Calculations on *HCOOH → *HCOO + *H on Mo(110) predosed with iodine to 5.3 atoms nm⁻² (in-plane cell area 1.12 nm²) with harmonic transition-state theory on r²SCAN+rVV10//rev-vdW-DF2 (remark: the same calculation in rev-vdW-DF2 missed its lab check on clean surfaces' barriers; the layer rearranges into a higher form than its reference, and a lower one may exist; any barrier to entering the layer is left out) yield a log10 of the reaction probability per collision from the gas (300 °C, if the layer doesn't block it) of 0.0.

Calculations on an O atom (bonded to 1 Ga and 3 Zn; 3.04 Å from the defect) at interstitial H (charge +1; as a hydroxyl; nearest metals Zn at 2.3 Å, Ga at 2.6 Å, Ga at 2.7 Å, In at 2.9 Å and Zn at 2.9 Å) in In-Ga-Zn oxide (amorphous, 1:1:4 metal atomic ratio) with HSE06 on r²SCAN geometries (remark: such values missed their lab check; a learned potential made the glass) yield a quadrupole coupling C_Q of ¹⁷O of 4.14 MHz.

With LAK on r²SCAN geometries, we obtain for an In atom (bonded to 6 O; to 5 O without the defect; 2.55 Å from the defect) at interstitial H (charge +1; as a hydroxyl; nearest metals In at 2.3 Å, In at 2.6 Å, In at 2.7 Å, In at 2.9 Å and In at 3.3 Å) in amorphous In-Ga-Zn oxide (In:Ga:Zn = 3:1:1) (remark: such values missed their lab check, which had only other elements; a learned potential made the glass; includes a lasting rearrangement of the glass) a quadrupole coupling C_Q of ¹¹⁵In of 188 MHz.

Calculations on randomly distributed O interstitials in TiSi₂ (space group No. 63) (6.1 per 100 lattice sites, begun on the site that a later DFT search found) with GGA-PBEsol yield a change in energy per interstitial (if begun instead on the site that a learned potential chose) of 0.12 eV.

Calculations on Pca2₁ Hf₀.₂₅Zr₀.₇₅O₂ with 12.5% Al on cation sites, compensated by vacancies on 3.12% of O sites (mechanically free, single Zr₂₁Hf₇Al₄O₆₂ SQS, monodomain, long axis as 1, polarization as 3, sign of P taken from the fluorite reference) with r²SCAN+rVV10 (remark: a more distorted form of the stress-free polar phase is lower; functionals disagree widely) yield a clamped-ion piezoelectric constant e33 of 0.47 C/m² and an internal-strain part of the piezoelectric constant e33 of -3.95 C/m².

With PBEsol on r²SCAN geometries, we obtain for Ti interstitial migration in IrO₂ (space group No. 136) (remark: not checked against measurements; a structure wasn't relaxed in its final electronic state) a migration barrier (along [001]) of 0.11 eV, a migration barrier (in all three dimensions) of 1.51 eV and a solution energy at the highest saddle (against bulk Ti) of -1.40 eV.

Calculations on Al-terminated γ-TiAl(110) slab with Si in a subsurface interstitial position (indices of the four-atom cell, 1.5 Si atoms/nm², most stable site 2.15 to 5 Å deep) with rev-vdW-DF2 (remark: this method missed its lab check on pure metals; a whole plane shifted sideways, so it may depend on the slab's size; metastable, as a structure with a displaced host atom lies over 1 eV lower) yield an absorption energy (Si taken from solid Si, negative if exothermic) of 2.95 eV.

With PBE0-D3(BJ)/SMD//B3LYP-D4, we obtain for the oxidation of the Si-Si bond in the silicon cluster model SiH(OH)₂-SiH₃ by aqueous H₂O₂/HCl (3 extra waters included explicitly, relative to the preassociated etchant at 1 M, multistep oxidation path) (remark: this method missed its lab check) a Gibbs energy barrier at 25 °C (largest rise from the reactants or any minimum reached first) of 75.2 kJ/mol and a log10 of the Eyring rate per bond in s⁻¹ (25 °C, 1 mol/L of preassociated etchant) of -0.4.

Calculations on interstitial H near the interface of SiO2 on Si0.75Ge0.25(001) strained to Si (0.6 Å into the amorphous SiO2 from interface 1, bonded to 1 Si at charge +1, bonded to 1 Si at charge -1) with HSE (remark: one site in one model; one charge is only metastable; includes a wider rearrangement of the stack; its rebonding leaves an atom further out short of a bond; this method missed its lab check) yield a transition level above valence band of Si0.75Ge0.25 (0/-1) of 0.96 eV, a transition level below conduction band of Si0.75Ge0.25 (0/-1) of -0.04 eV, a transition level above valence band of amorphous SiO2 (0/-1) of 4.74 eV and a transition level below conduction band of amorphous SiO2 (0/-1) of 2.73 eV.

With transition-state theory on rev-vdW-DF2//r²SCAN+rVV10, we obtain for the etch step (*Ge)2(*GeCl)GeCl + HF(g) → (*Ge)2GeClF + *GeHCl (HF breaking the Ge-Ge dimer bond) on Cl-terminated Ge(100)-(2×1) (one Cl per dimer atom) (simulation cell of 1.28 nm²) (remark: r2SCAN+rVV10 missed its lab check on barriers) a log10 of the rate constant of crossing the barrier in s⁻¹ (from the adsorbed state, 25 °C) of -9.9 and a log10 of the rate constant of crossing the barrier in s⁻¹ (from the adsorbed state, 250 °C) of -0.3.

With r²SCAN on HSE06 geometries, we obtain for a complex of Cl substituting for O and Ta substituting for Zr in monoclinic ZrO₂ (space group No. 14) (charge 0, spin 1, on the O site with 3 Zr at a mean 2.09 Å, about C1 symmetry, nucleus: O with 3 Zr at 2.15 to 2.21 Å and 1 Ta at 2.16 Å, 2.16 Å from the atom with the most spin) (remark: in a test radical the isotropic part was over 25% off the all-electron value) an isotropic ¹⁷O hyperfine coupling a of -3.70 MHz and an axial ¹⁷O hyperfine coupling b (A∥ = a + 2b) of 2.22 MHz.

With HSE, we obtain for V_O in amorphous In-Sn-Zn-O (In:Sn:Zn = 4:1:1 at. ratio) (E_F = E_CBM, μ = ½E(O₂)) (remark: a learned potential made the glass; not checked against measurements) a standard deviation over sites of the formation energy (charge +2) of 0.63 eV.

Calculations on Mg on Hf's site next to Ta on Hf's site in monoclinic HfO2 (space group P21/c) (charge -2, spin 1/2, about C1 symmetry, nucleus: O with 1 Hf at 1.97 Å, 1 Ta at 1.99 Å and 1 Mg at 2.15 Å, 1.99 Å from the atom with the most spin) with HSE yield a principal ¹⁷O hyperfine value (smallest in size) of -2.37 MHz, a principal ¹⁷O hyperfine value (middle in size) of 8.56 MHz, a principal ¹⁷O hyperfine value (largest in size) of 9.43 MHz and a core-polarization part of the isotropic ¹⁷O hyperfine coupling of 0.86 MHz.

With LAK on r²SCAN geometries, we obtain for an O atom (of a hydroxyl; neighbours Ga at 1.87 Å (which has 4 O), Ga at 1.89 Å (5 O); H at 1.016 Å; 1.02 Å from the defect) at interstitial H (charge +1; as a hydroxyl; nearest metals Ga at 2.3 Å, Ga at 2.6 Å, In at 2.7 Å, Ga at 2.8 Å and In at 3.0 Å) in In-Ga-Zn oxide (amorphous, 1:2:1 metal atomic ratio) (remark: such values missed their lab check; a learned potential made the glass) a quadrupole coupling C_Q of ¹⁷O of 6.17 MHz and a field-gradient asymmetry η of 0.67.

Calculations on Si–O bond cleavage in Si(OSiH₃)₃-OSiH₃ (a cluster model of SiO₂) by aqueous F⁻ in the presence of NH₄⁺ (3 additional explicit water molecules, 1 M preassociated etchant, associative pathway) with ωB97M-V/SMD//B3LYP-D4 (remark: this method missed its lab check) yield a Gibbs energy of the reactant complex relative to the separated reactants (25 °C) of 38.2 kJ/mol, a Gibbs energy of the first transition state relative to the separated reactants (Si-F forms, 25 °C) of 41.1 kJ/mol, a Gibbs energy of the intermediate relative to the separated reactants (adduct, 25 °C) of 27.1 kJ/mol, a Gibbs energy of the second transition state relative to the separated reactants (Si-O breaks, 25 °C) of 78.2 kJ/mol and a Gibbs energy of the product complex relative to the separated reactants (25 °C) of 39.8 kJ/mol.

Calculations on the reaction Si-Si + HBr → Si-Br + H-Si of one molecule with one Si-Si bond in hydrogenated amorphous silicon, with 10% H (modelled as H12Si108) (at one 2.33 Å bond picked for a low transition state, with the attacked Si bonded to 4 Si, and the leaving Si to 4 Si at angles of 89°, 111° and 134° to the bond) with PBE0-D3(BJ) on r²SCAN+rVV10 geometries (remark: a learned potential made the glass) yield a calculated gap of the cell at Γ (before the molecule comes) of 2.33 eV and a calculated gap of the cell at Γ (with the molecule beside it, before it reacts) of 2.34 eV.